Simulation summary

[AM05] orthorhombic TaNb [Pmm2, orthorhombic]: N(E) within ~0.2 eV of EF = 1.403 states/eV per atom
[DFT (PBEsol)] cubic MoFe₃Te₄ [P4̄3m, cubic]: mean atomic volume = 23.4 A^3/atom
[BEEF-vdW] hexagonal W₃VS₈ [P6̄m2, hexagonal]: mean atomic volume = 19.4 A^3/atom
[DFT (r2SCAN)] SrRhPdO6 [P312]: unit-cell edge length a = 5.181 Å, c = 5.369 Å, theoretical density = 5.228 g/cm^3, average nearest-neighbor distance ⟨dNN⟩ = 2.002 Å
[SOGGA] tetragonal Ba₂CaRuSe₆ [I4/m, tetragonal], -1.2% (001) biaxial strain: N(E) within ~0.2 eV of EF = 0.651 states/eV per atom, maximum local spin moment = 0.000 μB
[DFT (PBEsol)] Pd2Al [P63/mmc], on the lattice of Pd2Pb: N(E) within ~0.2 eV of EF = 0.386 states/eV per atom, c11 = 47.11 GPa, c12 = 79.89 GPa, c13 = 25.47 GPa, c33 = 116.7 GPa, c44 = 8.38 GPa
[CHGNet 0.3.0 (machine-learned potential)] orthorhombic TaTiMn₄B₂ [Amm2, orthorhombic], [100] axis strained uniaxially by +2.4% (remark: doubtful: it relaxed to a cell whose proportions differ from the given one's by over 8%): elastic strain energy = 2.885 meV/atom, applied uniaxial stress (σ > 0 for tension) = 3.675 GPa
[DFT (r2SCAN)] cubic CmO₂ [Fm3̄m, cubic], -1.5% (111) biaxial strain: total magnetic moment per atom = 2.00 μB per atom
[DFT (PBEsol)] trigonal Ta₂MoO₆ [P3̄1m, trigonal]: total magnetic moment per atom = 0.27 μB per atom
[DFT (PBEsol)] tetragonal TiRuNi₂Ge₂ [P4mm, tetragonal]: mean atomic volume = 13.2 A^3/atom
[hybrid DFT (HSE06)] trigonal In₄Al₂P₅As [P3m1, trigonal], -0.8% (0001) biaxial strain: unit-cell edge length a = 4.057 Å, c = 20.19 Å, theoretical density = 4.287 g/cm^3, average nearest-neighbor distance ⟨dNN⟩ = 2.467 Å, shortest In–X distance (X in the first shell) = 2.516 Å, largest In–ligand distance in the first coordination shell = 2.561 Å
[HISS] monoclinic La₄Zn₄Al₃In [Pm, monoclinic], [100] axis strained uniaxially by -2.25%: mean atomic volume = 23.7 A^3/atom